Computed values

formula; case; theory; remark; result
amorphous SiO2 with 4.1 F per nm²; "etch step (*O)2SiF2 + Cl(g) → (*O)SiClF2 + *O• (Cl• breaking the Si-O back bond, from the Si side; once the site has reacted with 1 HF), at a site where one Si atom starts bonded to F at 1.56, F at 1.57, O at 1.60, O at 1.60 Å, 1.45 nm² cell"; r2SCAN+rVV10; "not checked against measurements; one patch of a glass that a learned potential made; one site of one small amorphous model; the surface is metastable, as it has a lower form; without the halogen atom's spin-orbit coupling"; adsorption energy E_ads prior to reaction, with negative values for exothermic adsorption -0.37 eV
F/Ge(100)-(2×1) with F-Ge-Ge-F dimers; etch step (*Ge)2(*GeF)GeF + MeOH(g) → (*Ge)2(*GeF)Ge(OCH3) + HF(g) (MeOH replacing F), cell area 1.28 nm²; rev-vdW-DF2//r2SCAN+rVV10; not checked against measurements; "adsorption energy ΔE_ads of the unreacted species (more negative = more strongly bound) -0.69 eV; reaction energy from separated reactants to separated products -0.05 eV; final-state energy relative to the separated reactants (products still adsorbed) -0.66 eV; E_des of the gaseous product 0.61 eV"